DFT results

compound & space group & case & functional & remark & result \\
\hline
LiBiO$_3$ (lithium bismuthate) & No. 167 & - & LDA & doubtful & hole effective mass m$_h$* harmonically averaged over directions 3.011 m_0 \\
Hf$_2$O$_6$Zr & No. 164 & - & SCAN & - & hole effective mass m$_h$* harmonically averaged over directions 0.707 m_0 \\
AlGaO$_5$Sn & No. 10 & - & LAK & - & hole effective mass m$_h$* harmonically averaged over directions 3.863 m_0 \\
Al$_2$LaLuO$_6$ & No. 164 & pressurized to 12 GPa & r²SCAN & - & hole effective mass m$_h$* harmonically averaged over directions 2.157 m_0 \\
Li$_4$O$_5$Te & No. 2 & - & GGA-PBE & - & hole effective mass m$_h$* harmonically averaged over directions 2.460 m_0 \\
O$_6$Pb$_2$SbTa & No. 25 & - & vdW-DF-cx & - & hole effective mass m$_h$* harmonically averaged over directions 1.225 m_0 \\
Al$_3$AsP$_2$ & No. 156 & - & SCAN & - & hole effective mass m$_h$* harmonically averaged over directions 0.331 m_0 \\
ordered Sc$_{0.5}$In$_{0.5}$N & No. 123 & uniaxial strain ∥ [001]: +0.75% & optB88-vdW & doubtful: the gap is so narrow that the bands may be inverted & hole effective mass m$_h$* harmonically averaged over directions 0.534 m_0 \\
ZnSiN2 & R3m & - & PBE+D3(BJ) & - & hole effective mass m$_h$* harmonically averaged over directions 0.575 m_0 \\
SrO & P4/nmm & - & optB88-vdW & - & hole effective mass m$_h$* harmonically averaged over directions 1.512 m_0 \\
LaLuNbO$_8$Ta & No. 3 & biaxially strained by +2% in the (010) plane & AM05 & - & hole effective mass m$_h$* harmonically averaged over directions 1.899 m_0 \\
AlLaO$_6$PbTi & No. 216 & - & GGA-PBEsol & - & hole effective mass m$_h$* harmonically averaged over directions 0.890 m_0 \\
MgO$_4$Sn$_2$Zn & No. 129 & - & PBE+D3(BJ) & - & hole effective mass m$_h$* harmonically averaged over directions 0.738 m_0 \\
CaSnO3 & R-3 & at 3 GPa & GGA-PBEsol & doubtful & hole effective mass m$_h$* harmonically averaged over directions 2.056 m_0 \\
InGaCdO4 & R3m & +2.25% shear strain between [1-100] and [11-20] & GGA-PBE & doubtful & hole effective mass m$_h$* harmonically averaged over directions 0.924 m_0 \\
MgPbSSe & No. 160 & - & r2SCAN+SOC & - & hole effective mass m$_h$* harmonically averaged over directions 0.297 m_0 \\
sinoite (disilicon dinitride oxide) & - & +2.4% [100] uniaxial strain, lateral dimensions fixed & GLLB-SC & - & hole effective mass m$_h$* harmonically averaged over directions 1.869 m_0 \\
AlBGaN$_3$ & No. 8 & pressurized to 16 GPa & LDA & - & hole effective mass m$_h$* harmonically averaged over directions 0.847 m_0 \\
Hf$_2$LuO$_8$Ta & No. 82 & - & GGA-PBE & - & hole effective mass m$_h$* harmonically averaged over directions 1.897 m_0 \\
Ba$_2$O$_6$SnZr & No. 123 & biaxially strained by +1.2% in the (001) plane & LDA & doubtful & hole effective mass m$_h$* harmonically averaged over directions 1.305 m_0 \\
Hf$_2$O$_8$TiZr & No. 8 & pressurized to 4 GPa & r²SCAN & - & hole effective mass m$_h$* harmonically averaged over directions 2.707 m_0 \\
LaNaO$_6$Zr$_2$ & No. 38 & - & revPBE & - & hole effective mass m$_h$* harmonically averaged over directions 1.518 m_0 \\
β-NaS & P63/mmc & -1.5% biaxial strain in the (11-20) plane & GGA-PBE & - & hole effective mass m$_h$* harmonically averaged over directions 0.919 m_0 \\
Ba$_2$F$_{12}$GePb & No. 12 & uniaxial strain ∥ [010]: -4.5% & PW91 & - & hole effective mass m$_h$* harmonically averaged over directions 3.944 m_0; energy relative to the unstrained structure 4.460 meV/atom; tension-positive uniaxial stress -1.649 GPa \\